Calculated properties

r2SCAN meta-GGA gives L12 Pt3Sn (space group Pm-3m) (-1% biaxial strain in the (001) plane) a min. optical phonon freq. at Γ (imag. as negative) of 85.39 cm^-1. PET-MAD-S 1.6 (machine-learned potential) gives Au2CsF8K (space group Imm2) an atomic volume of 17 Å³ per atom. GGA-PBEsol gives Al4CdSb4Te (space group R3m) an atomic volume of 30 Å³ per atom. GW (G0W0 from r²SCAN) predicts that AlBiO3 (space group C2/m) (under biaxial strain of -1% in the (001) plane) has a calculated minimum vertical band gap of 4.456 eV. r2SCAN meta-GGA predicts that Mg5SSe4 (space group Immm) has a ΔH_f of -1.5 eV/atom. r2SCAN meta-GGA predicts that WTa2VC3 (space group R3m) has a ΔH_f of -0.5 eV/atom. DD-PBE0 predicts that AlNbO6Sr2 (space group Fm-3m) (uniaxial [110] strain of -0.8%) has a calculated E_g of 5.1 eV. optB86b-vdW gives Co3FePd2 (space group P2/m) an electronic density of states near the Fermi level (within about 0.2 eV) of 1.043 states/eV per atom, a spin polarization around the Fermi energy of -71.71 % and a largest atomic spin magnetic moment of 2.660 μ_B. GGA-PBEsol predicts that Ag2Br2Cl2Hg (space group C2) (strained +2.25% in shear between [001] and [010]) (remark: doubtful) has an ε_∞ (isotropic average) of 4.527 and a polarization-averaged long-wavelength refractive index of 2.128. GGA-PBEsol predicts that Au2TlBiCl6 (space group R-3) has an atomic volume of 31 Å³ per atom. HISS gives YNiHgGe2 (space group I-4m2) a min. optical phonon freq. at Γ (imag. as negative) of 40.46 cm^-1. r2SCAN meta-GGA predicts that K4NiP2S8 (space group P-1) has a calculated E_g of 1.5 eV. r²SCAN+rVV10 predicts that SeTe3TiZr (space group P3m1) has a ΔH_f of -1.0 eV/atom. DFT-LDA predicts that AlBHfTi2 (space group P4/mmm) has a ΔH_f of -0.4 eV/atom. r2SCAN meta-GGA gives MgZn4SSe4 (space group I-4m2) (-1% uniaxial strain along [001]) a min. optical phonon freq. at Γ (imag. as negative) of 50.37 cm^-1. r2SCAN meta-GGA predicts that FrCs2I3Br6 (space group C2/m) has an atomic volume of 41 Å³ per atom.